DFT results

formula & space group & system & functional & result \\
\hline
trigonal Sr3Ga3Ge2NbO14 & P321 & Al_Ga, sublattice concentration 1/6 & r2SCAN0 & theoretical widest gap near the Fermi level 6.386 eV; theoretical gap between filled and empty levels 6.386 eV \\
orthorhombic DyNiIn2 (001) & Cmcm & d_slab = 3.7 Å & r2SCAN & density of states within about 0.2 eV of the Fermi level 1.440 states/eV per atom; spin polarisation near the Fermi level -21.26 %; largest spin moment on one atom 4.469 μB \\